PBEsol predicts that Cr3Si-type V3As (ε_biax = +1.5% in the (110) plane, all other strains zero) (remark: without LO-TO splitting) has a highest optical phonon frequency at Γ of 284 cm^-1.
SevenNet-l3i5 (machine-learned potential) predicts that hexagonal Mo2Ni3P [P6_3/mmc] (under biaxial strain of -0.75% in the (10-10) plane) has a cell volume per atom of 12.0 Å³ per atom.
PBEsol predicts that cubic YF3 [Fm-3m] (in the unit cell of BiF3) has a harmonic mean of the directional hole effective masses of 2.628 m_0.
PBEsol gives hexagonal NbWIr6 [P-6m2] (+1% uniaxial strain parallel to [0001]) a cell volume per atom of 14.5 Å³ per atom.
PBEsol+D3(BJ) gives SiGe5N8 [Pm] (-3% biaxial strain in the (001) plane) (remark: doubtful) a harmonic mean of the directional hole effective masses of 3.381 m_0.
r2SCAN gives a sheet of PtS2 an E_vac − E_VBM of 6.64 eV.
PBEsol+D3(BJ) gives rhombohedral Bi2Te2S [R-3m] (under biaxial strain of +3.6% in the (0001) plane) a lowest Γ-point phonon frequency excluding acoustic modes (imaginary reported as negative) of 45.82 cm^-1.
HSE06 predicts that rhombohedral BaTiO3 (under biaxial strain of -1.5% in the (0001) plane) has a computed direct band gap of 4.357 eV. Experiment gives unstrained BaTiO3 (P4mm) a smallest direct gap of 3.05 eV (298 K, optical absorption).
PET-OMat-S (machine-learned potential) gives monoclinic HfMoAs4 [Cm] a ΔEf of -0.44 eV/atom.
CHGNet 0.3.0 (machine-learned potential) predicts that rutile TiO2 [P42/mnm] has a bulk modulus B0 of 197 GPa. In the lab, it shows a bulk modulus of 206 GPa (rutile).
PET-OMAD-S (machine-learned potential) predicts that monoclinic WSe3 [C2/m] has an ω_max(Γ) of the simulation cell of 295.0 cm^-1.
PBE predicts that NaCuH2S2 [Pccm] (-1% biaxial strain in the (010) plane) (remark: doubtful) has a harmonic mean of the directional hole effective masses of 1.436 m_0.